Computed values

1. polar o-HfO2 with 6.25% of the cations replaced by Ti, film orientation (001), -3% biaxial strain, Hf30Ti2O64 simulation cell, one quasi-random structure: r2SCAN+rVV10 cell volume normalized per cation site 31.50 Å³, average polar anion displacement relative to the fluorite structure 0.310 Å, mean biaxial stress (tension positive) -16.1 GPa
2. Al0.75Sc0.25N constrained to the flat-layered hexagonal structure and containing 18.8% Mg on a cation basis plus compensating V_N on 6.25% of the N sublattice, relaxed lattice parameters and positions (zero stress), one Al27Sc12Mg9N45 SQS, no configurational averaging: r2SCAN+rVV10 cell volume normalized per cation site 22.14 Å³, c/a 1.244
3. wurtzite AlN with Zn on 8.33% of the cation sites and Ti on 8.33% of the cation sites, stress-free, one quasi-random Al40Zn4Ti4N48 cell: r2SCAN+rVV10 cell volume normalized per cation site 21.26 Å³, c/a 1.590, mean internal coordinate u 0.3836
4. polar o-ZrO2 with 9.38% of the cations replaced by Ge, unstressed, one Zr29Ge3O64 SQS, +P to −P along the lowest unconstrained path located, 32 f.u. switched: r2SCAN+rVV10 (remark: the polar phase is strongly distorted) volume per cation at the transition state 33.79 Å³, calculated band gap (at the transition state) 4.53 eV
5. layered hexagonal phase of AlN with a boron cation fraction of 4.17%, constrained to stay flat, epitaxial constraint: wurtzite-phase (0001), biaxial strain 0%, single quasirandom configuration, Al46B2N48: r2SCAN+rVV10 cell volume normalized per cation site 18.45 Å³, c/a 1.455, mean biaxial stress (tension positive) -30.6 GPa
6. Mg-doped rocksalt Al0.67Sc0.33N with 6.25% cation substitution and charge-compensating vacancies on 2.08% of the nitrogen sites, relaxed lattice parameters and positions (zero stress), one Al29Sc16Mg3N47 SQS, no configurational averaging: r2SCAN+rVV10 cell volume normalized per cation site 18.98 Å³
7. rock-salt GaN doped with 41.7 at.% In (cation basis), relaxed lattice parameters and positions (zero stress), one Ga28In20N48 SQS, no configurational averaging: r2SCAN+rVV10 cell volume normalized per cation site 22.24 Å³
8. noncentrosymmetric orthorhombic Pca2₁ polymorph of Hf0.5Zr0.5O2, (001)-oriented film at -3% epitaxial strain, biaxial, one Hf16Zr16O64 special quasirandom structure, uniform switching through the t-phase: r2SCAN+rVV10 volume per cation at the transition state 32.16 Å³, calculated band gap (at the transition state) 4.76 eV